When a Xe atom (no bond to the surface) of reacted XeF2 (split into Xe (with no bond to the surface) and 2 × F (on Ge)) on Ge(100)-(2×1), with one H on each dimer atom (coverage 0.78 per nm²) is calculated with PBEsol ΔSCF on r²SCAN+rVV10 geometries (remark: its lab check passed, but had no case like this; other products may be lower), the E$_B$(Xe 3d5/2) (adsorbate-free surface E$_{vac}$ = 0, calibrated to one experimental line) is 675.00 eV.